Simulation summary

r2SCAN+U gives Na2RaFeV2O8 [C2/m] a Vzz(Na) of -0.51 ×10²¹ V/m², an asymmetry parameter η of the Na EFG tensor of 0.21, an absolute value of the nuclear quadrupole coupling constant of sodium of 1.28 MHz, a highest nuclear quadrupole resonance frequency of sodium of 0.645 MHz, a Vzz(Ra) of -40.5 ×10²¹ V/m² and an asymmetry parameter η of the Ra EFG tensor of 0.03.

r²SCAN gives VMnSi [P-62m] a Vzz(V) of 1.59 ×10²¹ V/m², an asymmetry parameter η of the V EFG tensor of 0.76, an absolute value of the nuclear quadrupole coupling constant of vanadium of 2.00 MHz, a highest nuclear quadrupole resonance frequency of vanadium of 0.402 MHz, a Vzz(Mn) of 1.16 ×10²¹ V/m² and an asymmetry parameter η of the Mn EFG tensor of 0.75.

r2SCAN+rVV10 gives Rb2Sc2Sb2S [I4/mmm] a Vzz(Rb) of -1.86 ×10²¹ V/m², an asymmetry parameter η of the Rb EFG tensor of 0.00, an absolute value of the nuclear quadrupole coupling constant of rubidium of 6.02 MHz, a highest nuclear quadrupole resonance frequency of rubidium of 3.01 MHz, a Vzz(Sc) of -3.70 ×10²¹ V/m² and an asymmetry parameter η of the Sc EFG tensor of 0.89.

r²SCAN gives CaLa2Ag3 [P4/mmm] a Vzz(Ca) of 0.25 ×10²¹ V/m², an asymmetry parameter η of the Ca EFG tensor of 0.00, an absolute value of the nuclear quadrupole coupling constant of calcium of 0.245 MHz, a highest nuclear quadrupole resonance frequency of calcium of 0.053 MHz, a Vzz(La) of -3.81 ×10²¹ V/m² and an asymmetry parameter η of the La EFG tensor of 0.00.

r²SCAN predicts that LiTiTe2 [P-3m1] has a Vzz(Li) of -0.03 ×10²¹ V/m², a Vzz(Ti) of -1.49 ×10²¹ V/m², an asymmetry parameter η of the Ti EFG tensor of 0.00, an absolute value of the nuclear quadrupole coupling constant of titanium of 8.88 MHz, a highest nuclear quadrupole resonance frequency of titanium of 1.90 MHz and a Vzz(Te) of -4.00 ×10²¹ V/m².

r²SCAN gives Ca2Mg5Ag4 [Fmmm] a Vzz(Ca) of 2.32 ×10²¹ V/m², an asymmetry parameter η of the Ca EFG tensor of 0.15, an absolute value of the nuclear quadrupole coupling constant of calcium of 2.28 MHz, a highest nuclear quadrupole resonance frequency of calcium of 0.488 MHz, a Vzz(Ag) of -2.43 ×10²¹ V/m² and an asymmetry parameter η of the Ag EFG tensor of 0.52.

r2SCAN+U gives MgMoF5 [C2/c] a Vzz(Mg) of -2.36 ×10²¹ V/m², an asymmetry parameter η of the Mg EFG tensor of 0.33, an absolute value of the nuclear quadrupole coupling constant of magnesium of 11.3 MHz, a highest nuclear quadrupole resonance frequency of magnesium of 3.33 MHz, a Vzz(Mo) of 9.27 ×10²¹ V/m² and an asymmetry parameter η of the Mo EFG tensor of 0.49.

r2SCAN+U gives Zn3Cr4PaO12 [Im-3] a Vzz(Zn) of 17.2 ×10²¹ V/m², an asymmetry parameter η of the Zn EFG tensor of 0.19, an absolute value of the nuclear quadrupole coupling constant of zinc of 50.7 MHz, a highest nuclear quadrupole resonance frequency of zinc of 15.1 MHz, a Vzz(Cr) of -1.03 ×10²¹ V/m² and an asymmetry parameter η of the Cr EFG tensor of 0.79.

r²SCAN predicts that lithium peroxide [Immm] has a Vzz(Li) of -0.131 ×10²¹ V/m², an asymmetry parameter η of the Li EFG tensor of 0.11, an absolute value of the nuclear quadrupole coupling constant of lithium of 0.127 MHz, a highest nuclear quadrupole resonance frequency of lithium of 0.064 MHz, a Vzz(O) of 30.8 ×10²¹ V/m² and an asymmetry parameter η of the O EFG tensor of 0.00.

r²SCAN gives BaAuAlGe2 [I4mm] a Vzz(Ba) of 3.96 ×10²¹ V/m², an asymmetry parameter η of the Ba EFG tensor of 0.00, an absolute value of the nuclear quadrupole coupling constant of barium of 22.6 MHz, a highest nuclear quadrupole resonance frequency of barium of 11.3 MHz, a Vzz(Al) of -1.37 ×10²¹ V/m² and an asymmetry parameter η of the Al EFG tensor of 0.00.

r²SCAN predicts that Y2TaNbGe2 [P-4m2] has a Vzz(Nb) of 1.99 ×10²¹ V/m², an asymmetry parameter η of the Nb EFG tensor of 0.00, an absolute value of the nuclear quadrupole coupling constant of niobium of 15.4 MHz, a highest nuclear quadrupole resonance frequency of niobium of 2.57 MHz, a Vzz(Ge) of 0.30 ×10²¹ V/m² and an asymmetry parameter η of the Ge EFG tensor of 0.43.

r²SCAN predicts that Zr3Co7Cu2 [R-3m] has a Vzz(Cu) of -5.22 ×10²¹ V/m², an asymmetry parameter η of the Cu EFG tensor of 0.00, an absolute value of the nuclear quadrupole coupling constant of copper of 27.8 MHz and a highest nuclear quadrupole resonance frequency of copper of 13.9 MHz.

r²SCAN gives SrFeAl9 [P63/mmc] a Vzz(Sr) of -1.86 ×10²¹ V/m², an asymmetry parameter η of the Sr EFG tensor of 0.00, an absolute value of the nuclear quadrupole coupling constant of strontium of 13.7 MHz, a highest nuclear quadrupole resonance frequency of strontium of 2.29 MHz, a Vzz(Fe) of -0.88 ×10²¹ V/m² and an asymmetry parameter η of the Fe EFG tensor of 0.00.

r²SCAN predicts that K4CaUSi4O14 [P-4n2] has a Vzz(Si) of -3.88 ×10²¹ V/m² and an asymmetry parameter η of the Si EFG tensor of 0.53.

r2SCAN+rVV10 predicts that K2YP2S7 [C2] has a Vzz(Y) of -5.31 ×10²¹ V/m² and an asymmetry parameter η of the Y EFG tensor of 0.47.

r²SCAN gives La2Rh3ZnSb4 [P-4m2] a Vzz(La) of -3.16 ×10²¹ V/m², an asymmetry parameter η of the La EFG tensor of 0.70, an absolute value of the nuclear quadrupole coupling constant of lanthanum of 15.8 MHz, a highest nuclear quadrupole resonance frequency of lanthanum of 3.20 MHz, a Vzz(Zn) of -2.27 ×10²¹ V/m² and an asymmetry parameter η of the Zn EFG tensor of 0.00.

r2SCAN+U+rVV10 predicts that HgVCl3 [P-1] has a Vzz(V) of -6.02 ×10²¹ V/m², an asymmetry parameter η of the V EFG tensor of 0.35, an absolute value of the nuclear quadrupole coupling constant of vanadium of 7.57 MHz and a highest nuclear quadrupole resonance frequency of vanadium of 1.60 MHz.

r²SCAN predicts that ScMg2Rh3 [P-3m1] has a Vzz(Sc) of 0.64 ×10²¹ V/m², an asymmetry parameter η of the Sc EFG tensor of 0.00, an absolute value of the nuclear quadrupole coupling constant of scandium of 3.38 MHz, a highest nuclear quadrupole resonance frequency of scandium of 0.724 MHz, a Vzz(Mg) of -0.11 ×10²¹ V/m² and an asymmetry parameter η of the Mg EFG tensor of 0.00.

r²SCAN gives Ca2CuFeO3S [P4/nmm] a Vzz(Cu) of -0.24 ×10²¹ V/m², an asymmetry parameter η of the Cu EFG tensor of 0.00, an absolute value of the nuclear quadrupole coupling constant of copper of 1.25 MHz, a highest nuclear quadrupole resonance frequency of copper of 0.626 MHz, a Vzz(Fe) of 4.29 ×10²¹ V/m² and an asymmetry parameter η of the Fe EFG tensor of 0.00.

r²SCAN predicts that YRh4In [F-43m] has a Vzz(Y) of 0.00 ×10²¹ V/m², a Vzz(Rh) of -0.49 ×10²¹ V/m², an asymmetry parameter η of the Rh EFG tensor of 0.00 and a Vzz(In) of 0.00 ×10²¹ V/m².

r2SCAN+rVV10 predicts that La2YHfAs4 [P2/m] has a Vzz(Y) of 0.85 ×10²¹ V/m², an asymmetry parameter η of the Y EFG tensor of 0.74, a Vzz(Hf) of -3.36 ×10²¹ V/m², an asymmetry parameter η of the Hf EFG tensor of 0.68, an absolute value of the nuclear quadrupole coupling constant of hafnium of 274 MHz and a highest nuclear quadrupole resonance frequency of hafnium of 55.9 MHz.

r2SCAN+rVV10 gives Rb3Ce2BiSe6 [C2/m] a Vzz(Bi) of -6.84 ×10²¹ V/m², an asymmetry parameter η of the Bi EFG tensor of 0.02, an absolute value of the nuclear quadrupole coupling constant of bismuth of 69.8 MHz and a highest nuclear quadrupole resonance frequency of bismuth of 11.6 MHz.

r²SCAN predicts that La8Si5ON14 [P-1] has a Vzz(O) of 2.96 ×10²¹ V/m², an asymmetry parameter η of the O EFG tensor of 0.59, an absolute value of the nuclear quadrupole coupling constant of oxygen of 1.83 MHz and a highest nuclear quadrupole resonance frequency of oxygen of 0.519 MHz.

r²SCAN predicts that Mg2Ir2PdZn5 [P4/mbm] has a Vzz(Mg) of -4.13 ×10²¹ V/m², an asymmetry parameter η of the Mg EFG tensor of 0.77, an absolute value of the nuclear quadrupole coupling constant of magnesium of 19.9 MHz, a highest nuclear quadrupole resonance frequency of magnesium of 5.46 MHz, a Vzz(Pd) of 1.55 ×10²¹ V/m² and an asymmetry parameter η of the Pd EFG tensor of 0.00.

r2SCAN+rVV10 gives CaMg2Sb2 [P-3m1] a Vzz(Ca) of 0.015 ×10²¹ V/m², an asymmetry parameter η of the Ca EFG tensor of 0.00, an absolute value of the nuclear quadrupole coupling constant of calcium of 0.015 MHz, a highest nuclear quadrupole resonance frequency of calcium of 0.003 MHz, a Vzz(Mg) of 0.074 ×10²¹ V/m² and an asymmetry parameter η of the Mg EFG tensor of 0.00.

r²SCAN predicts that RbTl(SeO4)2 [R-3] has a Vzz(Rb) of 4.34 ×10²¹ V/m², an asymmetry parameter η of the Rb EFG tensor of 0.00, an absolute value of the nuclear quadrupole coupling constant of rubidium of 14.0 MHz, a highest nuclear quadrupole resonance frequency of rubidium of 7.00 MHz, a Vzz(Tl) of -4.77 ×10²¹ V/m² and an asymmetry parameter η of the Tl EFG tensor of 0.00.

r²SCAN predicts that Mg3Rh5B2 [P4/mbm] has a Vzz(B) of 0.39 ×10²¹ V/m², an asymmetry parameter η of the B EFG tensor of 0.20, an absolute value of the nuclear quadrupole coupling constant of boron of 0.382 MHz and a highest nuclear quadrupole resonance frequency of boron of 0.192 MHz.

r2SCAN+rVV10 gives TlAgGa2Cl8 [R-3] a Vzz(Tl) of -2.14 ×10²¹ V/m², an asymmetry parameter η of the Tl EFG tensor of 0.00, a Vzz(Ag) of -1.01 ×10²¹ V/m², an asymmetry parameter η of the Ag EFG tensor of 0.00, a Vzz(Ga) of -0.32 ×10²¹ V/m² and an asymmetry parameter η of the Ga EFG tensor of 0.00.

r2SCAN+rVV10 predicts that LiUCl6 [C2] has a Vzz(Li) of -0.038 ×10²¹ V/m², an asymmetry parameter η of the Li EFG tensor of 0.16, an absolute value of the nuclear quadrupole coupling constant of lithium of 0.037 MHz and a highest nuclear quadrupole resonance frequency of lithium of 0.018 MHz.

r2SCAN+rVV10 predicts that AuSn2Te [R-3m] has a Vzz(Sn) of 3.62 ×10²¹ V/m², an asymmetry parameter η of the Sn EFG tensor of 0.00, a Vzz(Te) of 3.55 ×10²¹ V/m² and an asymmetry parameter η of the Te EFG tensor of 0.00.

r²SCAN gives BaSi2TeO8 [C2/m] a Vzz(Te) of 4.61 ×10²¹ V/m² and an asymmetry parameter η of the Te EFG tensor of 0.46.

r2SCAN+rVV10 predicts that C10H17NO3S [P-1] has a Vzz(N) of 2.04 ×10²¹ V/m², an asymmetry parameter η of the N EFG tensor of 0.18, an absolute value of the nuclear quadrupole coupling constant of nitrogen of 1.01 MHz, a highest nuclear quadrupole resonance frequency of nitrogen of 0.803 MHz, a Vzz(S) of -0.89 ×10²¹ V/m² and an asymmetry parameter η of the S EFG tensor of 0.08.